Calculated properties

We ran PET-OMat-S (machine-learned potential) on Al₂V₃Ti₃C₄ in P3m1 and found that its atomic volume is 11.9 Å^3/atom.

We ran Stillinger-Weber (force field) on ordered Cd₀.₅Hg₀.₅Te in Cm (Cm-type order, 56% pairs of dissimilar atoms) and found that its atomic volume is 33.8 Å^3/atom.